{"formula": "Ca1 H7 Zr2", "sg": "I4mm, #107", "xc": "r²SCAN", "first-neighbor distance r(Zr–H) [Å]": 1.98, "NN H–H separation [Å]": 2.07, "first-neighbor distance r(Ca–H) [Å]": 2.31}